First-principles data

Compound; Case; Functional; Remark; Result
a-SiO2 with 4.1 OH/nm²; "reaction O-H* + O-POCl2* → (O)2POCl* + HCl (later ligand exchange; following O-H* + POCl3 → O-POCl2* + HCl; the grafted P is bonded to one O of the surface), 1.45 nm² cell"; transition-state theory on HSE06-D3(BJ)//r2SCAN+rVV10; "r2SCAN+rVV10 missed its lab check on barriers; one patch of a glass that a learned potential made"; "lg(k/s⁻¹) at 100 °C -14.3; lg(k/s⁻¹) at 200 °C -8.8; lg(k/s⁻¹) at 300 °C -5.3; lg(k/s⁻¹) at 400 °C -2.8"
β-Si3N4(0001) with NH2 and NH coverages of 6.0 and 6.0 nm⁻²; etch step (*N)2(*NH)Si(OH) + H2O(g) + NH3(g) → (*N)(*NH)Si(OH)2 + *NH + NH3(g) (H2O breaking the Si-N back bond (to *N), with NH3 as the proton's relay), 1.50 nm² cell; transition-state theory on rev-vdW-DF2//r2SCAN+rVV10; r2SCAN+rVV10 missed its lab check on barriers; "log10 k (k in s⁻¹, reaction from the adsorbed state, 25 °C) -26.8; log10 k (k in s⁻¹, reaction from the adsorbed state, 250 °C) -10.4; log10 k (k in s⁻¹, reaction from the adsorbed state, 600 °C) -1.6"
otherwise H-saturated Ge(001)(2×1); "reaction PH2* + H* → PH* + H2(g) (elimination from an adsorbed fragment; the group's H leaves with the other site's H) at neighbouring atoms of two dimers in one row (Ge-PH2 and Ge-H), 2.56 nm² cell"; transition-state theory on rev-vdW-DF2//r2SCAN+rVV10; "not checked against measurements; a spin crossing wasn't calculated"; "lg(k/s⁻¹) at 300 °C -1.5; lg(k/s⁻¹) at 400 °C 1.0; lg(k/s⁻¹) at 500 °C 2.8"